Computed values

crystal & symmetry & system & functional & remark & result & experiment \\
\hline
Si$_7$C & Amm2 & -1.2% biaxial strain in the (001) plane & GFN1-xTB (tight binding) & - & atomic volume 18.8 Å3/atom & - \\
SnTiCa$_2$O$_6$ & Pmm2 & at 8 GPa & PBEsol & - & lattice parameter a 3.871 Å; cell length b 7.707 Å; lattice parameter c 3.975 Å; D$_{calc}$ 4.798 g/cm³; nearest-neighbor distance averaged over all atoms 2.001 Å; distance from oxygen to the closest atom in its first coordination shell 1.805 Å & - \\
Ti2VCN2 & P-3m1 & - & PET-OMat-S (machine-learned potential) & - & formation energy -1.24 eV/atom & - \\
Ti$_6$TaZrSi$_8$ & Pmm2 & at 8 GPa & r2SCAN & - & lattice parameter a 3.605 Å; cell length b 7.562 Å; lattice parameter c 8.367 Å; D$_{calc}$ 5.708 g/cm³; nearest-neighbor distance averaged over all atoms 2.603 Å; distance from titanium to the closest atom in its first coordination shell 2.559 Å & - \\
Ni$_5$Sc & P6/mmm & - & PBE & - & net magnetic moment μ 0.25 μ_B/atom & - \\
NbVO$_4$ & I4$_1$md & - & PBE & - & formation energy -2.54 eV/atom & - \\
14H-SiC & - & +0.75% biaxial strain in the (10-10) plane & PBE+D3 & - & directionally averaged hole effective mass (harmonic mean) 0.690 mₑ & unstrained SiC (phase not stated): hole mass 1 m_e (mean value) \\
ZnSnTe$_2$ & R$\bar{3}$m & at 1 GPa & PBEsol & - & atomic volume 25.8 Å3/atom & - \\
CsCl-type SiRu & Pm-3m & +1.6% biaxial strain in the (001) plane, other dimensions held & PET-OMat-S (machine-learned potential) & - & E$_{strained}$ − E$_{unstrained}$ 11.94 meV atom⁻¹; direction-averaged in-plane stress σ$_{ip}$ (positive for tension) 9.132 GPa & - \\
cubic perovskite SnSrO$_3$ & - & - & GW (G0W0 from LDA) & - & calculated band gap 3.20 eV & SnSrO3 (perovskite, Pnma): optical gap 4.06 eV \\
Mo$_4$SSe$_7$ & Pm & - & PBE+D3(BJ) & - & Mo-site bond length averaged over the 6 nearest neighbours 2.512 Å & - \\
PtRu & P$\bar{6}$m2 & - & r2SCAN & - & atomic volume 14.5 Å3/atom & - \\
Re$_3$NbS$_6$Se$_2$ & P3m1 & - & r2SCAN+D3(BJ)-ATM & doubtful: it includes the strain energy of another functional's geometry & formation energy -0.57 eV/atom & - \\
GeO & Cmc2$_1$ & - & rev-vdW-DF2 & - & calculated E$_g$^dir 2.256 eV & - \\
GaEuO$_3$ & C2/m & -0.8% uniaxial strain along [100] & HSE06 & - & max. atomic spin moment m$_s$ 5.892 μ_B & - \\
ZrGeSi$_4$N$_8$ & Pm & -3.6% biaxial strain in the (001) plane & PBE & - & m$_e$* 1.10 mₑ & - \\
rock-salt InP & Fm$\bar{3}$m & - & PBE & - & D$_{calc}$ 5.710 g/cm³; nearest-neighbor distance averaged over all atoms 2.768 Å; lattice parameter a 5.535 Å; shortest interatomic distance involving In 2.768 Å & InP (F-43m): density 4.79 g/cm³ (theoretical density) \\
MoSnTe$_4$ & P$\bar{6}$m2 & - & HSE06 & - & calculated band gap 0.00 eV & - \\
Cu & Fm-3m & - & PBE & doubtful & D$_{calc}$ 8.779 g/cm³ & density 8.9 g/cm³ (fcc) \\
Ga$_4$PAsSb$_2$ & I$\bar{4}$ & - & WC & - & atomic volume 24.9 Å3/atom & - \\
AgHf$_2$ & I4/mmm & -1.5% biaxial strain in the (001) plane & PBEsol & - & relative change in the (001) interplanar spacing 1.938 % & - \\
W$_2$Zr & Fd$\bar{3}$m & +2.4% uniaxial strain along [111], other dimensions held & PBEsol & - & DOS within ~0.2 eV of E$_F$ 0.461 states/eV per atom; E$_{strained}$ − E$_{unstrained}$ 10.81 meV atom⁻¹; σ (uniaxial, tension positive) 8.119 GPa & - \\
InAgO & P4/mmm & - & RPBE & - & DOS within ~0.2 eV of E$_F$ 0.168 states/eV per atom; average Fermi velocity 7.031 10⁵ m/s & - \\
MnNi$_6$O$_8$ & R$\bar{3}$m & +1% biaxial strain in the (0001) plane, other dimensions held & PBE & - & nearest-neighbor distance averaged over all atoms 2.017 Å; distance from nickel to the closest atom in its first coordination shell 2.094 Å; longest Ni–neighbour distance in the first coordination sphere 2.109 Å & - \\